DFT results

compound  space group  system  functional  calculated bandgap energy [eV]
Tl<sub>2</sub>TeCl<sub>6</sub>  Fm-3m, No. 225  +2% strain along [001], no Poisson relaxation  GW (G₀W₀@PBE)  3.35